First-principles data

compound & symmetry & functional & p-type doping limit relative to the valence band maximum [eV] \\
\hline
BiNO$_{5}$Sr & Cm & the study of doping limits (r2SCAN, against HSE06's band edges) & 0.70 \\
Cu4ZnP10 & R3m & the study of doping limits (r2SCAN, against HSE06's band edges) & 0.09 \\